{"compound": "Sc₂Ga", "space_group": "#139", "method": "SCAN", "heat of formation [eV atom⁻¹]": -0.5}
{"compound": "PtCu₂", "space_group": "#12", "method": "HSE", "calculated VBM–CBM gap [eV]": 0.0}